{"formula": "BaCaPb", "sg": "No. 62", "xc": "r²SCAN shifted to the HSE06 gap", "index of refraction along a at a wavelength of 589 nm": 3.44, "refractive index n_b at 589 nm": 3.64, "refractive index at 589 nm for light polarized along c": 4.22}